{"formula": "fluorinated bixbyite In2O3(111) at a bridging F coverage of 3.4 nm⁻²", "case": "surface In atom (bonded to 4 O and 2 F; 1.2 Å below the surface's top heavy atom; one of 3 alike)", "xc": "r²SCAN+rVV10", "shortest In–O bond [Å]": 2.08, "length of the longest indium–oxygen bond [Å]": 2.28, "shortest In–F bond [Å]": 2.20, "length of the longest indium–fluorine bond [Å]": 2.29}